Computed values

2H-MoS2 in P63/mmc, Cl on S's site next to O on S's site, 2H polytype, at the measured lattice, charge +1, C3v symmetry, local vibrational mode: the 3rd highest of 3, mostly of atoms other than the defect's O, in a phonon gap
functional: DFT (r2SCAN)
fraction of the mode's kinetic energy on a Mo atom 2.05 Å from the defect's O atom (largest fraction among 3 such atoms): 0.17
fraction of the mode's kinetic energy on a Mo atom 2.05 Å from the defect's O atom (2nd largest fraction among 3 such atoms): 0.17
kinetic energy fraction of the mode localised on the 3rd largest contributor of the 3 Mo neighbours at 2.05 Å from the defect O: 0.15
mode KE fraction on one nearby Cl: 0.05